formula  symmetry  theory  volume [Å³ per atom]
orthorhombic indium gallium nitride (InGaN2)  Pna21, no. 33  r2SCAN+rVV10  13
hexagonal intermetallic Hf5Al4  P63/mcm, no. 193  r²SCAN  19
PbGa4O8  C2/m  r2SCAN+rVV10  12
Mg6CdZnO8  P4/mmm  r²SCAN  10